First-principles data

We ran HSE on orthorhombic Ca₂MgPAs (space group Cmc2₁, No. 36) and found that its hole mass (harmonic mean over directions) is 0.440 m_e.

When CdBr2 (space group P63mc) is calculated with DFT-LDA (remark: doubtful), the hole mass (harmonic mean over directions) is 3.665 m_e.

We ran r²SCAN on columbite-type SnO₂ (remark: doubtful) and found that its hole mass (harmonic mean over directions) is 2.242 m_e.

When Cs4Pd2Te3Se (space group Pm) is calculated with r²SCAN+D3(BJ) (remark: doubtful), the hole mass (harmonic mean over directions) is 2.267 m_e.